Computed values

Q: What does HISS give for F on C's site in 4H-SiC (P63mc) (on the quasi-cubic site of C, net spin 1 μB at charge 0 and 0 μB at charge -1, in a metastable form at charge -1) (remark: such values missed their lab check)?
A: The emission linewidth at 0 K for hole capture by the -1 charge state is 0.50 eV.